Computed values

At the r²SCAN level, Pt8In2Si (space group P4/mmm, no. 123) shows a bulk modulus K of 220 GPa.
According to GGA-PBE, ErHf2B6 (space group P6/mmm, no. 191) has a modulus of rigidity of 219.7 GPa and an E of 495 GPa.